First-principles data

compound; space group; case; functional; remark; shortest He-Ir distance [Å]; shortest He-Al distance [Å]; distance of He from the nearest ideal Al site (a vacated one) [Å]
IrAl; Pm-3m; He trapped at a vacancy of Al, He next to 8 Ir and 6 Al; r2SCAN; the real crystal is probably full of vacancies, unlike this ideal one; 2.63; 2.93; 0.00